amorphous Al₂O₃ with 7.2×10¹⁴ OH/cm², Mo(CO)6 adsorbed on a full inhibitor layer of 2,2,6,6-tetramethyl-3,5-heptanedione (enol) (bound by Hthd + OH* → C11H19O2* + H2O; 1.8 per nm²), less one molecule per cell,, in-plane cell area 1.11 nm², pressure of the gas 10 Pa by transition-state theory on optB88-vdW//r2SCAN+rVV10 (remark: not checked against measurements; one patch of a glass that a learned potential made; the slab has a lower form; with estimated vibrations) -> log10 of the equilibrium fractional coverage of the molecular (non-dissociated) precursor state at 250 °C, ignoring its reactions -4.8
clean (0001) surface of ruthenium, H2O adsorbed on a full inhibitor layer of butylphosphonic acid (bound by BuPO3H2 → PC4H10O3* + ½ H2; 5.7 per nm²), in-plane cell area 1.57 nm², pressure of the gas 10 Pa by transition-state theory on rev-vdW-DF2//r2SCAN+rVV10 (remark: r2SCAN+rVV10 missed its lab check on layers' densities and losses; includes a rearrangement of the surface) -> log10 of the equilibrium fractional coverage of the molecular (non-dissociated) precursor state at 250 °C, ignoring its reactions -7.8
amorphous HfO₂ with 6.7×10¹⁴ OH/cm², HfI4 adsorbed on a full inhibitor layer of acetylacetone (enol) (bound by Hacac + OH* → C5H7O2* + H2O; 3.3 per nm²), in-plane cell area 1.19 nm², pressure of the gas 10 Pa by transition-state theory on HSE06-D3(BJ)//r2SCAN+rVV10 (remark: not checked against measurements; one patch of a glass that a learned potential made; the adsorbed precursor has a lower state, perhaps behind a barrier; with estimated vibrations) -> log10 of the equilibrium fractional coverage of the molecular (non-dissociated) precursor state at 250 °C, ignoring its reactions -7.0
clean (110) surface of tungsten, MoCl5 adsorbed on a full inhibitor layer of hexanethiol (bound by HexSH → C6H13S* + ½ H2; 6.1 per nm²), less one molecule per cell,, in-plane cell area 1.48 nm², pressure of the gas 10 Pa by transition-state theory on rev-vdW-DF2//r2SCAN+rVV10 (remark: not checked against measurements; each molecule is taken to wait as the bound ion; it binds more strongly between the inhibitors; the adsorbed precursor is ionized, so this holds only at about one per cell; the reference layer relaxed to a lower form; with estimated vibrations) -> log10 of the equilibrium fractional coverage of the molecular (non-dissociated) precursor state at 400 °C, ignoring its reactions -2.5
amorphous SiO₂ with 4.1×10¹⁴ OH/cm², (1-ethyl-1,4-cyclohexadiene)(ethylbenzene)ruthenium adsorbed on a full inhibitor layer of bis(dimethylamino)dimethylsilane (bound by SiMe2(NMe2)2 + H* → SiC4H12N* + C2H7N; 2.1 per nm²), less one molecule per cell,, in-plane cell area 1.45 nm², pressure of the gas 10 Pa by transition-state theory on HSE06-D3(BJ)//r2SCAN+rVV10 (remark: not checked against measurements; one patch of a glass that a learned potential made; the reference layer relaxed to a lower form; the slab has a lower form; with estimated vibrations) -> log10 of the equilibrium fractional coverage of the molecular (non-dissociated) precursor state at 250 °C, ignoring its reactions -5.1
bare Cu(111), RuO4 adsorbed on a full inhibitor layer of ethanethiol (bound by EtSH → C2H5S* + ½ H2; 6.1 per nm²), 1.48 nm² cell, gas at 10 Pa by transition-state theory on rev-vdW-DF2//r2SCAN+rVV10 (remark: not checked against measurements; each molecule is taken to wait as the bound ion; the adsorbed precursor is ionized, so this holds only at about one per cell; with estimated vibrations) -> log10 of the equilibrium fractional coverage of the molecular (non-dissociated) precursor state at 250 °C, ignoring its reactions -4.0
a-Si₃N₄ with an areal density of 4.3 per nm² for NH₂ and 4.3 per nm² for NH, dicarbonyl(cyclopentadienyl)(ethyl)ruthenium adsorbed on a full inhibitor layer of acetic acid (bound by AcOH + NH2* → C2H3O2* + NH3; 4.3 per nm²), less one molecule per cell,, in-plane cell area 1.16 nm², pressure of the gas 10 Pa by transition-state theory on HSE06-D3(BJ)//r2SCAN+rVV10 (remark: not checked against measurements; one patch of a glass that a learned potential made; the slab has a lower form; with estimated vibrations) -> log10 of the equilibrium fractional coverage of the molecular (non-dissociated) precursor state at 250 °C, ignoring its reactions -6.6
clean (110) surface of molybdenum, bis(ethylcyclopentadienyl)ruthenium adsorbed on a full inhibitor layer of butanal (bound by butanal → C4H7O* + ½ H2; 5.9 per nm²), less one molecule per cell,, in-plane cell area 1.54 nm², pressure of the gas 10 Pa by transition-state theory on optB88-vdW//r2SCAN+rVV10 (remark: not checked against measurements; with estimated vibrations) -> log10 of the equilibrium fractional coverage of the molecular (non-dissociated) precursor state at 250 °C, ignoring its reactions -6.5
clean TiN(100) surface, trichloro(propyl)silane adsorbed, in-plane cell area 1.16 nm², pressure of the gas 10 Pa by transition-state theory on rev-vdW-DF2//r2SCAN+rVV10 (remark: not checked against measurements) -> log10 of the equilibrium fractional coverage of the molecular (non-dissociated) precursor state at 250 °C, ignoring its reactions -0.2
bare Si(100), with buckled dimers (p(2×2)), GeH4 adsorbed, 1.18 nm² cell, gas at 10 Pa by transition-state theory on r2SCAN+rVV10 -> log10 of the equilibrium fractional coverage of the molecular (non-dissociated) precursor state at 250 °C, ignoring its reactions -6.6